A neutral Ta vacancy (V_{Ta}) in TaNb6 intermetallic (space group I4/mmm) (35-atom simulation cell) was studied in OFR2, where its density of states within about 0.4 eV of the Fermi level equals 1.369 states/eV per atom.
An isolated sheet of PdPtSTe3 was studied in HSE12s, where its density of states within about 0.4 eV of the Fermi level equals 0.392 states/eV per atom.
Ti replacing Ta (Ti_{Ta}) in TaRhAl2 intermetallic (space group P4/mmm) (1 out of 8) was studied in GGA-PBEsol, where its density of states within about 0.4 eV of the Fermi level equals 0.335 states/eV per atom.
Within r²SCAN, W substituting for Sc (8-fold site) in Sc3CoCu2 (space group Cmmm) (16.7% W) is found to have a density of states within about 0.4 eV of the Fermi level of 0.658 states/eV per atom, a spin polarisation near the Fermi level of 3.81 %, a net spin moment of the cell of 1.565 μB and a largest spin moment on one atom of 1.253 μB.
Hg replacing Ga (Hg_{Ga}) in niobium gallium carbide MAX phase (space group P6_3/mmc) (1 out of 8) was studied in r²SCAN, where its density of states within about 0.4 eV of the Fermi level equals 0.394 states/eV per atom.
Within GGA-PBEsol, a neutral B vacancy (V_{B}) in BTeZr2 (space group P6_3/mmc) (32-atom simulation cell) is found to have a density of states within about 0.4 eV of the Fermi level of 0.444 states/eV per atom.
Fe substituting for Rh in C15 LaRh2 (space group Fd-3m) (1 in 16) was studied in OFR2 (remark: doubtful), where its density of states within about 0.4 eV of the Fermi level equals 0.658 states/eV per atom.
Within r²SCAN, Sb replacing Fe (Sb_{Fe}) in cubic perovskite strontium ferrate(IV) (space group Pm-3m) (1 out of 7) is found to have a density of states within about 0.4 eV of the Fermi level of 0.136 states/eV per atom, a spin polarisation near the Fermi level of 23.35 %, a net spin moment of the cell of 24.98 μB and a largest spin moment on one atom of 3.467 μB.
Pt replacing Ni (Pt_{Ni}) (site 1 of 3) in calcium nickel phosphide (Ca2Ni3P4) (space group P-4m2) (1 out of 12) was studied in GGA-PBEsol, where its density of states within about 0.4 eV of the Fermi level equals 0.478 states/eV per atom.
Pd replacing Pt (Pd_{Pt}) in Sr5PtAg2 intermetallic (space group P-1) (1 out of 4) was studied in GAM, where its density of states within about 0.4 eV of the Fermi level equals 0.660 states/eV per atom.
Within r²SCAN, S substituting for N (site 2 of 2) in Ta2N (space group P-31m) (1 in 9) is found to have a density of states within about 0.4 eV of the Fermi level of 0.404 states/eV per atom.
Ta2VPd9 intermetallic (space group P4/mmm) was studied in r²SCAN (remark: not the ground state; doubtful: the average over energy may be far from the value at the Fermi level itself, and can even change the other way), where its density of states within about 0.4 eV of the Fermi level equals 0.554 states/eV per atom.
Lu replacing Nb (Lu_{Nb}) in L10 IrNb (1 out of 16) was studied in GGA-PBEsol, where its density of states within about 0.4 eV of the Fermi level equals 0.827 states/eV per atom.
BaPt3Cu2 intermetallic (space group P6/mmm) was studied in HSE06, where its density of states within about 0.4 eV of the Fermi level equals 0.248 states/eV per atom.
Within r²SCAN, W replacing Sc (W_{Sc}) (next to 3 As, 2 S and 1 Sb) in As3S2SbSc6 (space group P-1) (1 out of 18) is found to have a density of states within about 0.4 eV of the Fermi level of 0.327 states/eV per atom.
Within OFR2, ScTiNi2 intermetallic (space group P4/mmm) is found to have a density of states within about 0.4 eV of the Fermi level of 0.907 states/eV per atom.
Within HSE12s, a neutral native Zn interstitial (Zn_{i}) in yttrium ruthenium zinc carbide (YRu2Zn2C) (space group P4/mmm) (24-atom simulation cell) is found to have a density of states within about 0.4 eV of the Fermi level of 0.299 states/eV per atom.
A neutral Cr vacancy (V_{Cr}) (next to 3 Cr, 5 Mo and 6 W) in WMoCr intermetallic (space group P3m1) (36-atom simulation cell) was studied in r2SCAN+rVV10, where its density of states within about 0.4 eV of the Fermi level equals 0.571 states/eV per atom.
Within LDA, a neutral Sc vacancy (V_{Sc}) in scandium zinc oxide (Sc3ZnO) (space group Pm-3m) (40-atom simulation cell) is found to have a density of states within about 0.4 eV of the Fermi level of 0.600 states/eV per atom.
Within LDA, Ga replacing Mg (Ga_{Mg}) in magnesium copper phosphide (MgCuP) (space group P6_3/mmc) (with 12.5% gallium) is found to have a density of states within about 0.4 eV of the Fermi level of 0.166 states/eV per atom.
Neutral antisite Ta on the Ga sublattice (Ta_{Ga}) in TaRuCoGa intermetallic (space group F-43m) (32-atom simulation cell) was studied in r²SCAN, where its density of states within about 0.4 eV of the Fermi level equals 0.340 states/eV per atom, its spin polarisation near the Fermi level equals 94.98 %, its net spin moment of the cell equals 10 μB and its largest spin moment on one atom equals 1.354 μB.
Within HSE03, Fe6Co (space group R-3m) is found to have a density of states within about 0.4 eV of the Fermi level of 0.475 states/eV per atom, a spin polarisation near the Fermi level of -54.53 % and a largest spin moment on one atom of 3.010 μB.
Within GGA-PBEsol, a neutral Nb vacancy (V_{Nb}) in niobium tungsten molybdenum silicide (NbWMo2Si8) (space group P4/mmm) (48-atom simulation cell) is found to have a density of states within about 0.4 eV of the Fermi level of 0.244 states/eV per atom.
Fe6GeSiSn (space group P-6) was studied in GGA-PBEsol, where its density of states within about 0.4 eV of the Fermi level equals 0.807 states/eV per atom, its spin polarisation near the Fermi level equals -68.34 %, its largest spin moment on one atom equals 2.312 μB, its magnetocrystalline anisotropy (positive for an easy axis) equals -0.034 meV/atom, its magnetocrystalline anisotropy per volume (positive for an easy axis) equals -0.427 MJ/m³ and its orbital moment of the most magnetic element equals 0.056 μB.